Calculated properties

Within HSE06 with spin–orbit coupling, the Cd0.25Mg0.75S0.8125Se0.1875/AlAsP (P content 62.5%) interface, (110) orientation, at the in-plane lattice constant of GaAs0.8125P0.1875 is found to have a hole barrier from Cd0.25Mg0.75S0.8125Se0.1875 into AlAs0.375P0.625 of -1.37 eV, a calculated band gap Eg of Cd0.25Mg0.75S0.8125Se0.1875 of 3.44 eV and a calculated band gap Eg of AlAs0.375P0.625 of 2.03 eV. La2ScAlO6 (I4/m, #87) was studied in r²SCAN, where its magnetic moment per atom equals 0.0 μ_B/atom. the tetragonal CuAl2(110)/trigonal GaAsO4(0001) interface was studied in r2SCAN+rVV10 with HSE06 band edges (remark: this method failed a lab check: a barrier's change between two metals on one substrate), where its Schottky barrier height for electrons equals 0.369 eV and its Schottky barrier height for holes equals 4.94 eV. Within r2SCAN+rVV10, anti-ThCr2Si2-type La2BiO2(103) grown on rhombohedral CdCN2(11-20) is found to have a shortest distance across the interface of 2.20 Å and an interface dipole potential step ΔV of 0.0620 eV.